Within r2SCAN+rVV10 on rescaled PBEsol geometries, adsorbed atomic N on the (111) surface of Al (Fm-3m) (unreconstructed, with the B step (close-packed, with a triangular microfacet), on the vicinal (332) surface with terraces 13.1 Å wide, one N per 8.5 Å of step, with N at the step, in an fcc hollow, bonded to 2 Al of the step's edge and 1 Al of the terrace) (remark: not checked against measurements) is found to have an energy relative to its best terrace site of -0.07 eV.